DFT results

Within GAM, neutral Ge on the P site (Ge<sub>P</sub>) in Ca<sub>2</sub>Co<sub>4</sub>Ge<sub>3</sub>P (No. 99) (relative to the pure elements, supercell of 40 atoms) (remark: doubtful: it includes the strain energy of another functional's geometry) is found to have an E<sub>form</sub> of 1.15 eV.

Neutral Ga on the Sc site (Ga<sub>Sc</sub>) in ScTi<sub>2</sub>Ga<sub>4</sub> (No. 139) (relative to the pure elements, supercell of 28 atoms) was studied in MACE-MPA-0 (machine-learned potential), where its E<sub>form</sub> equals 2.04 eV.

Within HSE06+D3(BJ), a neutral native Pt interstitial (Pt<sub>i</sub>) in SnPt<sub>4</sub>Se<sub>10</sub> (No. 164) (relative to the pure elements, supercell of 45 atoms) (remark: doubtful: it includes the strain energy of another functional's geometry) is found to have an E<sub>form</sub> of 1.02 eV.

A neutral Cd-site vacancy (V<sub>Cd</sub>) in Mg<sub>2</sub>CdZn<sub>5</sub>O<sub>8</sub> (No. 156) (relative to the pure elements, supercell of 64 atoms) was studied in DFT-LDA (remark: doubtful: it includes the strain energy of another functional's geometry), where its E<sub>form</sub> equals 4.81 eV.

A neutral Ti-site vacancy (V<sub>Ti</sub>) (site 3 of 3) in Ti<sub>4</sub>Ni<sub>2</sub>P<sub>3</sub> (No. 38) (relative to the pure elements, supercell of 36 atoms) was studied in OFR2 (remark: doubtful: it includes the strain energy of another functional's geometry), where its E<sub>form</sub> equals 2.65 eV.

Within PET-MAD-S 1.6 (machine-learned potential), a neutral Cd-site vacancy (V<sub>Cd</sub>) (site 1 of 2) in Cd<sub>2</sub>Hg<sub>2</sub>Zn<sub>3</sub>Te<sub>7</sub> (No. 8) (relative to the pure elements, supercell of 42 atoms) is found to have an E<sub>form</sub> of 2.29 eV.

Within DFT (PBEsol), a neutral O monovacancy in trigonal BaPdSbO₆ (P312) (27-atom cell, from the pure elements) is found to have an E<sub>form</sub> of 0.81 eV.

A neutral Te-site vacancy (V<sub>Te</sub>) (site 2 of 2) in La<sub>8</sub>P<sub>3</sub>NTe<sub>4</sub> (No. 166) (relative to the pure elements, supercell of 32 atoms) was studied in r2SCAN+SOC (remark: doubtful: it includes the strain energy of another functional's geometry), where its E<sub>form</sub> equals 4.16 eV.